DFT results

bare monoclinic HfO2(-111), surface O atom (bonded to 2 Hf, and to C of the adsorbate; 0.1 Å above the adsorbate-free surface's top heavy atom) beside intact adsorbed W(CO)6, coverage 0.76 per nm² | r2SCAN+rVV10 | shortest bond length O-Hf: 2.12 Å | longest bond length O-Hf: 2.28 Å | bond length O-C (to the adsorbate): 1.33 Å